Task: estimate the r²SCAN result for MoFe6Sb4 (space group I4mm).
Answer: net magnetization 1.47 μB per atom

Q: What does PBE0 give for EuAl₃₅ON₃₅ (space group P3m1) (remark: the magnetic order is undecided)?
A: The net magnetization is 0.10 μB per atom.

Task: estimate the r²SCAN+rVV10 result for BaLa₅Al₂O₂ (space group P4/mmm).
Answer: net magnetization 0.00 μB per atom

Q: What does r²SCAN give for Ca(BF₄)₂ (calcium tetrafluoroborate) (space group Pnma)?
A: The net magnetization is 0.00 μB per atom.

Task: estimate the LAK result for Sr₂MgP₂ (space group Cmc2₁).
Answer: net magnetization 0.00 μB per atom

Task: estimate the r²SCAN result for ScAu₂In (space group Cmcm).
Answer: net magnetization 0.00 μB per atom

Task: estimate the r²SCAN result for Sc₂Ta₂Ni₂Pt₃ (space group I4/mmm).
Answer: net magnetization 0.00 μB per atom

Q: What does HSE give for Mg3Zn3Te4Se2 (space group P-4m2)?
A: The net magnetization is 0.00 μB per atom.

Task: estimate the r²SCAN result for NaLiBe₃O₄ (space group C2/m).
Answer: net magnetization 0.00 μB per atom

Q: What does r²SCAN give for LaO(NO3) (space group Amm2)?
A: The net magnetization is 0.00 μB per atom.

Task: estimate the r²SCAN+rVV10 result for Er₂RhSi₃ (space group Fddd) (remark: 4f moments left out).
Answer: net magnetization 0.00 μB per atom

Task: estimate the r²SCAN+rVV10 result for KMo₃Si₆N₁₂ (space group P-62m).
Answer: net magnetization 0.00 μB per atom